gas-phase dissociative ionization e⁻ + Ti(NH2)(NMe2) → Ti(NH2) + NMe2⁺ (rearranged) + 2 e⁻ / B2GP-PLYP-D3(BJ)//ωB97X-D3(BJ) (remark: not checked against measurements; a structure keeps a stray imaginary mode) / thermochemical threshold energy at 0 K: 9.35 eV
gas-phase reaction SiCl3(hmds) + e⁻ → SiCl3 + hmds⁻, hmds: bis(trimethylsilyl)amido / PBE0-D3(BJ)//ωB97X-D3(BJ) (remark: not checked against measurements) / thermochemical threshold energy at 0 K: 2.20 eV
gas-phase dissociative electron attachment e⁻ + Pt(NH2)(acac) → Pt(acac)⁻ + NH2, acac: acetylacetonato / ωB97M-V//ωB97X-D3(BJ) (remark: not checked against measurements) / thermochemical threshold energy at 0 K: 2.41 eV
gas-phase dissociative ionization e⁻ + MgCp(SiH3) → MgCp + SiH3⁺ + 2 e⁻ / ωB97M-V//ωB97X-D3(BJ) (remark: not checked against measurements) / thermochemical threshold energy at 0 K: 10.71 eV
gas-phase dissociative ionization e⁻ + VCl3(NHtBu) → VCl2(NHtBu) + Cl⁺ + 2 e⁻ / PBE0-D3(BJ)//ωB97X-D3(BJ) (remark: not checked against measurements) / thermochemical threshold energy at 0 K: 16.31 eV
gas-phase dissociative electron attachment e⁻ + RhCp(vtms) → RhCp⁻ + SiMe3(vinyl), vtms: vinyltrimethylsilane / PBE0-D3(BJ)//ωB97X-D3(BJ) (remark: not checked against measurements) / thermochemical threshold energy at 0 K: 1.67 eV
gas-phase dissociative electron attachment e⁻ + SbCl2(OiPr) → SbCl2 + OiPr⁻ / CCSD(T)//ωB97X-D3(BJ) (remark: not checked against measurements) / thermochemical threshold energy at 0 K: 1.51 eV
gas-phase dissociative ionization e⁻ + Co(CO)(NO)(NCMe) → Co(NO)(NCMe)⁺ (rearranged) + CO + 2 e⁻, NCMe: acetonitrile / CCSD(T)//ωB97X-D3(BJ) (remark: not checked against measurements; some of this molecule's thresholds have a large triples correction; a ground state's spin is unsure) / thermochemical threshold energy at 0 K: 7.38 eV
gas-phase dissociative ionization e⁻ + MnCp(CO)2(N2) → MnCp(CO)2 + N2⁺ + 2 e⁻ / B2GP-PLYP-D3(BJ)//ωB97X-D3(BJ) (remark: this method's mean absolute error is over its lab check's limit; the double hybrid and the other functionals disagree; a ground state's spin is unsure; spin-contaminated) / thermochemical threshold energy at 0 K: 17.45 eV
gas-phase ion-pair formation e⁻ + TeCl(NHtBu) → Te(NHtBu)⁺ + Cl⁻ + e⁻ / r2SCAN-D4//ωB97X-D3(BJ) (remark: not checked against measurements; a ground state's spin is unsure) / thermochemical threshold energy at 0 K: 6.61 eV
the gas-phase ion-pair formation e⁻ + Co(NMe2)2 → Co(NMe2)⁻ + NMe2⁺ (rearranged) + e⁻ / r2SCAN-D4//ωB97X-D3(BJ) (remark: not checked against measurements) / thermochemical threshold energy at 0 K: 7.94 eV
dissociative ionization of gas-phase BCl2(NC4H8) by electron impact to give BCl(NC4H8)⁺ + Cl + 2e⁻, ligand: pyrrolidino / PBE0-D3(BJ)//ωB97X-D3(BJ) (remark: not checked against measurements) / thermochemical threshold energy at 0 K: 11.41 eV
gas-phase ion-pair formation e⁻ + Sn(hmds)(OH) → Sn(OH)⁺ + hmds⁻ + e⁻, hmds: bis(trimethylsilyl)amido / B2GP-PLYP-D3(BJ)//ωB97X-D3(BJ) (remark: not checked against measurements) / thermochemical threshold energy at 0 K: 7.75 eV
gas-phase dissociative ionization e⁻ + Pt(CO)2(NCMe) → Pt(CO)2 + MeCN⁺ + 2 e⁻, NCMe: acetonitrile / CCSD(T)//ωB97X-D3(BJ) (remark: not checked against measurements) / thermochemical threshold energy at 0 K: 12.47 eV
gas-phase dissociative electron attachment e⁻ + C2F5CH=CH2 → C2F5 + C2H3⁻, parent molecule: 3,3,4,4,4-pentafluoro-1-butene / CCSD(T)//ωB97X-D3(BJ) (remark: not checked against measurements) / thermochemical threshold energy at 0 K: 3.90 eV
gas-phase dissociative electron attachment e⁻ + GeCl2(OEt) → GeCl2⁻ + OEt / CCSD(T)//ωB97X-D3(BJ) (remark: not checked against measurements; a structure keeps a stray imaginary mode) / thermochemical threshold energy at 0 K: 0.33 eV